Computed values

r²SCAN+rVV10 predicts that the (110) surface of Heusler Ni2ZrGa [Fm-3m] (no spin) has a surface energy γ of 1.93 J/m².